Calculated properties

| Compound | System | Functional | Remark | Result |
|---|---|---|---|---|
| uncovered Ru(0001) compared with a SiOCH surrogate, methylated amorphous SiO2 carrying 2.8 Si-bound CH3 and 1.4 OH per nm² | initial uptake of bis(2,4-dimethylpentadienyl)ruthenium after the inhibitor acetic acid (100 Pa; a full layer wherever it stays), partial pressure of the precursor: 10 Pa | transition-state theory on rev-vdW-DF2//r2SCAN+rVV10 (no better than guessing on published processes) | this method missed its lab check on sticking probabilities; first steps on ideal surfaces, not a film's selectivity; one patch of a glass that a learned potential made; the slab may have a lower form; this approach missed its lab check on selectivity; uptake on Ru(0001) is rough; uptake on SiOCH is rough | log10 of the uptake rate on Ru(0001) over that on SiOCH (150 °C) -24.9; log10 of the uptake rate on Ru(0001) over that on SiOCH (250 °C) -20.6; log10 of the uptake rate on Ru(0001) over that on SiOCH (350 °C) -17.6 |
| gas-phase reaction HfBr4 → HfBr3 + Br | - | a collision-limit estimate on ωB97M-V//PBE0-D3(BJ) with Lindemann falloff | not checked against measurements | log10 of an upper bound on the rate constant in s⁻¹ (300 °C, in 100 Pa of N2) -21.4 |
| aqueous cleavage of the Si-O bond of Si(OH)2-O in the ring Si(OH)2O(SiH2O)3 (a cluster model of SiO2) by OH⁻ | 3 additional explicit water molecules, 1 M etchant, associative mechanism | PBE0-D3(BJ)/SMD//B3LYP-D4 | this method missed its lab check | Gibbs energy of the reactant complex relative to the separated reactants (25 °C) -23.6 kJ/mol; Gibbs energy of the first transition state relative to the separated reactants (Si-O forms and H transfer, 25 °C) 47.9 kJ/mol; Gibbs energy of the intermediate relative to the separated reactants (adduct, 25 °C) 13.5 kJ/mol; Gibbs energy of the second transition state relative to the separated reactants (Si-O breaks, 25 °C) 31.3 kJ/mol; Gibbs energy of the product complex relative to the separated reactants (25 °C) -17.4 kJ/mol |
| gas-phase reaction TaOCl3 → TaOCl2 + Cl | - | PBE0-D3(BJ) | - | bond dissociation enthalpy at 298 K 468.7 kJ/mol; reaction entropy at 298 K and 1 bar 146 J/(mol K) |